According to DFT-r2SCAN, MoCrMn4 (No. 216) has a compression modulus of 90 GPa.